| formula | space group | system | theory | remark | result |
|---|---|---|---|---|---|
| Ir$_{2}$TlSi$_{2}$ | P-3m1 | - | PET-OMat-S (machine-learned potential) | - | bulk modulus 122 GPa |
| MgSnO$_{2}$ | Pm | external pressure of 7.5 GPa | HSE06@PBE | - | computed band gap 1.65 eV |
| Sr2MgReO6 | Fm-3m | +6.75% shear strain between [001] and [110] | r2SCAN | - | net magnetization 0.10 μ_B/atom |
| AgCdC$_{12}$ | P6/mmm | - | r2SCAN | doubtful: it includes the strain energy of another functional's geometry | ΔH$_{f}$ 0.13 eV per atom |